Computed values

According to r2SCAN+rVV10, calcite-type zinc(II) carbonate has a volumetric mass density of 4.51 g/cc, an E_compound − E_competing phases of -127 meV per atom and a cohesive energy of 5.21 eV atom⁻¹. As measured, it has a density of 4.44 g/cm³ (trigonal, 298 K).
At the a fit to the RPA's screening (on r2SCAN's bands) level, CdRbGeAs₂ [P1̄] shows an inverse screening length of 1.16 Å⁻¹.
At the r2SCAN+rVV10 level, SnMgF₄ [C2] shows a formation energy from the elements of -3.11 eV atom⁻¹.
At the G₀W₀@HSE06 level, V₃Mn₂O₈ [C2/m] shows a G0W0/HSE06 lowest spin-allowed direct bandgap of 2.66 eV, a spin splitting of the conduction band edge (HSE06+G0W0) of 0.00 eV, a G₀W₀(HSE06) fundamental gap of 2.58 eV and a valence band edge spin splitting (HSE06+G0W0) of 0.00 eV.